r2SCAN predicts that Co substituting for Al at the coincidence interface of RuAl(110) with Si-terminated 3C-SiC(111) (most stable site, one solute atom per 1.64 nm², matched at 13:20 surface cells, rotated by 16.1°, SiC strained by 0.8% and -1.3%) (remark: an idealized interface, with no sites tried inside the SiC) has a nearest Si neighbour distance from the Co solute of 2.34 Å, a nearest Ru neighbour distance from the Co solute of 2.46 Å, a nearest Al neighbour distance from the Co solute of 2.89 Å, a Bader charge of the Co solute of 0.01 e, a Hirshfeld magnetic moment on the Co solute atom of 1.82 μB and a Voronoi volume of the Co solute of 13.2 Å³.